Simulation summary

| compound | symmetry | system | method | remark | result |
|---|---|---|---|---|---|
| amorphous InGaZnO_x (In/Ga/Zn molar ratio 4/2/3) | - | O atom (bonded to 2 In and 1 Zn; 2.83 Å from the defect) at an O vacancy holding one H (charge -1; as H on metal; the missing O was bonded to 2 In and 2 Zn; nearest metals Zn at 1.8 Å, Zn at 1.9 Å, In at 2.1 Å, In at 2.5 Å and Zn at 3.6 Å) | LAK on r²SCAN geometries | such values missed their lab check; a learned potential made the glass; it may ionize in a larger cell; metals trap two of the electrons, and in HSE06 such forms are almost never as stable as charge +1 | quadrupole coupling C_Q of ¹⁷O -4.83 MHz |
| reaction of [GeF<sub>2</sub>(OH)<sub>2</sub>(H<sub>2</sub>O)<sub>2</sub>] with HF in water to give [GeF<sub>3</sub>(OH)(H<sub>2</sub>O)<sub>2</sub>] and H<sub>2</sub>O | - | - | PBE0-D3(BJ)/SMD//B3LYP-D4 with 12 explicit outer waters | not checked against measurements, and ωB97M-V/SMD's mean absolute error on binding constants is 1.8 log units | log10 of the equilibrium constant at 25 °C 5.8 |
| elementary step SiClF<sub>3</sub>* + * → SiClF<sub>2</sub>* + F* on C54-TiSi<sub>2</sub>(111) with Si termination | - | - | optB88-vdW//rev-vdW-DF2 | not checked against measurements | reaction energy (each species adsorbed separately) -0.17 eV |
| polar orthorhombic (Pca21) Hf0.5Zr0.5O2 with Sc on 3.12% of the cation sites and P on 3.12% of the cation sites | - | stress-free, one quasi-random Hf15Zr15ScPO64 cell, single domain, axis 1 the long one and 3 along the polarization as counted from fluorite | HSE06 | not checked against measurements | elastic constant C11 319 GPa; elastic constant C22 375 GPa; elastic constant C33 374 GPa; elastic constant C23 130 GPa; elastic constant C13 97 GPa; elastic constant C12 122 GPa |
| germanium dangling bond with two Ge neighbors and one O neighbor, near the interface between Ge(001) and Al<sub>2</sub>O<sub>3</sub> | - | 0.3 Å into the Ge from interface 2, the lower (001) face of Ge against Al2O3, total charge 0, reaction: Ge• + HF → Ge-F + H | r²SCAN + harmonic transition-state theory | one path at one site in one model; the released atom ends up bonded, not free; a doubtful saddle; no saddle lies above both ends; only H's modes are counted; no tunnelling; not checked against measurements | kinetic isotope effect on the reverse rate, hydrogen over deuterium (at 125 °C) 1.3; kinetic isotope effect on the reverse rate, hydrogen over deuterium (at 400 °C) 1.2 |
| vacancy-compensated La-doped Pca2₁ Hf<sub>0.5</sub>Zr<sub>0.5</sub>O<sub>2</sub>, La on 6.25% of cation sites and vacancies on 1.56% of O sites | - | (111) film at 0% biaxial strain, one quasi-random Hf15Zr15La2O63 cell, lowest unconstrained path found for polarization reversal in 32 formula units | r²SCAN+rVV10 | - | volume per cation site (at the transition state) 33.94 Å³; calculated band gap (at the transition state) 4.15 eV |
| amorphous InGaZnO_x (In/Ga/Zn molar ratio 2/2/1) | - | O atom (bonded to 1 In, 1 Ga and 1 Zn; 3.51 Å from the defect) at interstitial H (charge +1; as a hydroxyl; nearest metals In at 2.3 Å, Ga at 2.6 Å, In at 2.6 Å, In at 2.7 Å and Ga at 2.9 Å) | HSE06 on r²SCAN geometries | such values missed their lab check; a learned potential made the glass | quadrupole coupling C_Q of ¹⁷O 5.91 MHz |
| a-CaMgSi<sub>2</sub>O<sub>6</sub> | - | reaction Mg-O + H2O → Mg-OH + H-O of one molecule with one Mg-O bond, at one 2.01 Å bond picked as typical, with the attacked Mg bonded to 6 O, and the leaving O to 1 Si, 2 Mg and 1 Ca at angles of 100°, 110° and 126° to the bond | PBE0-D3(BJ) on r²SCAN+rVV10 geometries | the same calculation in r2SCAN+rVV10 missed its lab check on reaction energies; a learned potential made the glass; other bonds change too; the search is unsure in glasses with a metal; the attacked bond doesn't fully break | reaction energy (from the free gas and the empty glass, negative if favourable) 0.75 eV |
| (10-14) surface of NiCl<sub>2</sub> | - | reaction Ni* + DME(g) → Ni(DME)* (DME = 1,2-dimethoxyethane) at a top Ni atom (originally bonded to 5 Cl), 1.44 nm² cell | ωB97M-V//r²SCAN+rVV10 | not checked against measurements | reaction energy of the ligand's uptake -1.37 eV |
| amorphous InGaZnO_x (In/Ga/Zn molar ratio 1/1/2) | - | O atom (bonded to 1 In, 1 Ga and 2 Zn; to 1 In, 1 Ga and 1 Zn without the defect; 2.76 Å from the defect) at interstitial H (charge -1; as H on metal; nearest metals Zn at 1.7 Å, In at 2.0 Å, Zn at 2.5 Å, Ga at 3.1 Å and Zn at 3.1 Å) | r²SCAN | such values missed their lab check; a learned potential made the glass; usually not the lowest form at this charge | quadrupole coupling C_Q of ¹⁷O -2.30 MHz; field-gradient asymmetry η 0.74 |
| gas-phase reaction SiMe3F → SiMe2F + Me | - | - | ωB97M-V//PBE0-D3(BJ) | - | bond dissociation enthalpy at 298 K 406.4 kJ/mol; Gibbs energy of reaction at 298 K and 1 bar 355 kJ/mol; Gibbs energy of reaction at 500 K and 1 bar 320 kJ/mol; Gibbs energy of reaction at 700 K and 1 bar 285 kJ/mol |
| B2H6 adsorbed on bare NiSi(010), in the setting Pnma, whose b is the shortest axis | - | coverage 0.89 per nm², intact | r²SCAN+rVV10 | the thin slab distorts; the surface is metastable, as it has a lower form; at best metastable, as a reacted form is lower in r2SCAN+rVV10; a bond of the surface opens | net Bader charge on the adsorbate -0.10 e; work function change on adsorption -0.19 eV |
| tetragonal Al<sub>3</sub>Ti | I4/mmm, #139 | anti-site disordering, D022 structure, long-range order parameter 0.50, where 1 is ordered and 0 random | r²SCAN on PBEsol geometries | a cell changed shape, which a film might not allow | rough share of the projected density of states at the Fermi level (on Ti) 84 %; rough share of the projected density of states at the Fermi level (on Al) 16 % |
| Si(100)-(2×1), with one H on each dimer atom | - | reaction Si-H* + SiH3(NSi2H6) → Si-NSi2H6* + SiH4 (ligand's swap with surface hydrogen), 1.18 nm² cell | RPBE//r²SCAN+rVV10 | not checked against measurements; the saddle covers only part of the step | activation barrier (from the adsorbed state) 2.15 eV; transition-state energy (relative to the separated reactants) 2.50 eV; reverse barrier (from the adsorbed products) 1.81 eV; overall barrier (largest rise from any state to a later one, desorption included) 2.50 eV |
| tetragonal Mo<sub>2</sub>N | I4<sub>1</sub>/amd, #141 | Ti diffusion via vacancies, on Mo's site, paired with a vacancy of Mo, rich limits set by the pure elements or spontaneous vacancies, ignoring other compounds | optB86b-vdW on r²SCAN geometries | the same calculation in r2SCAN missed its lab check; the host's order may not be its lowest; the perfect host can distort, which makes this less sure; may not be converged with the cell's size; a lower path may be missing; diffusion in real samples may be far faster | activation energy of diffusion with equilibrium vacancies (Mo-rich) 3.20 eV; activation energy of diffusion with equilibrium vacancies (N-rich) 2.95 eV |
| NbCl<sub>5</sub> adsorbate on a hydroxylated α-Al<sub>2</sub>O<sub>3</sub>(0001) surface with a bridging OH coverage of 15.3 per nm² | - | coverage 0.73 per nm², intact | rev-vdW-DF2//r²SCAN+rVV10 | not checked against measurements; a bond of the surface opens | adsorption energy (negative if bound) -1.14 eV |